DFT (PBE) run on rhombohedral indium oxide(0001), 9.8 Å film finished: valence band maximum below the vacuum level = 6.4 eV; vs measured: In2O3 (Ia-3): ionisation energy = 8.15 eV
r2SCAN meta-GGA run on CdTl2GeTe4(100) (No. 121), 12.5 Å film finished: valence band maximum below the vacuum level = 5.5 eV
DFT (PBE) run on In3P2Sb(100) (No. 119), 6.5 Å film finished: valence band maximum below the vacuum level = 4.7 eV
TPSS run on ordered PbTe0.5S0.5(110) (No. 123), 6.3 Å film finished: valence band maximum below the vacuum level = 4.5 eV
PBE+D3(BJ) run on AgNO2 (Imm2), sheet, 5 layers finished: valence band maximum below the vacuum level = 6.4 eV
r2SCAN meta-GGA run on orthorhombic perovskite strontium hafnate(001) (No. 62), 11.5 Å film finished: valence band maximum below the vacuum level = 6.0 eV
HSE06@PBE run on ordered In0.5Ga0.5Se (No. 160), two-dimensional crystal, 3 layers (remark: doubtful) finished: valence band maximum below the vacuum level = 5.5 eV
HSE06@PBE run on barium orthostannate(001) (No. 139), 20.2 Å film finished: valence band maximum below the vacuum level = 5.0 eV
HSEsol run on 3R-MoSSe, two-dimensional crystal, 1 layer (remark: doubtful) finished: valence band maximum below the vacuum level = 6.5 eV
DFT-LDA run on 1T-tin diselenide, two-dimensional crystal, 4 layers finished: valence band maximum below the vacuum level = 6.0 eV
DFT (PBE) run on ordered ZnS0.5Se0.5(11-20) (No. 160), 3.9 Å film finished: valence band maximum below the vacuum level = 5.9 eV
DFT (PBE) run on Ga2RbCsS4(100) (No. 5), 7.1 Å film finished: valence band maximum below the vacuum level = 4.7 eV
PBEsol+D3 run on AlGaInAs3(11-20) (No. 156), 6.2 Å film finished: valence band maximum below the vacuum level = 5.1 eV
r2SCAN+SOC run on MoSeTe, two-dimensional crystal (remark: doubtful) finished: valence band maximum below the vacuum level = 5.1 eV
DFT (PBEsol) run on PtVSi, (110) slab, about 8 Å thick (on the ordered crystal's own axes), with Pb for the outermost Si finished: valence band maximum below the vacuum level = 4.5 eV
PBE+D3(BJ) run on ordered GaTe0.5Se0.5 (No. 160), two-dimensional crystal, 1 layer (remark: doubtful) finished: valence band maximum below the vacuum level = 5.0 eV
LAK run on rock-salt lithium chloride(001), 12.8 Å film finished: valence band maximum below the vacuum level = 7.5 eV
HSE06 hybrid DFT run on chromium(III) chloride, two-dimensional crystal finished: valence band maximum below the vacuum level = 8.4 eV
r2SCAN+rVV10 run on r-BN (R3m), sheet, 4 layers (remark: doubtful) finished: valence band maximum below the vacuum level = 6.1 eV
AM05 run on Al2GaPAs2(010) (No. 44), 6.0 Å film finished: valence band maximum below the vacuum level = 5.3 eV
DFT-LDA run on Al2GaP2N(100) (No. 44), 3.6 Å film finished: valence band maximum below the vacuum level = 5.6 eV
DFT (PBE) run on copper hydride(10-10) (No. 186), 9.8 Å film finished: valence band maximum below the vacuum level = 4.4 eV
PBE+D3(BJ) run on diphosphorus triselenide (No. 14), two-dimensional crystal, 1 layer finished: valence band maximum below the vacuum level = 5.4 eV
DFT (PBE) run on ordered Mg0.5Zn0.5O(110) (No. 123), 6.4 Å film finished: valence band maximum below the vacuum level = 4.6 eV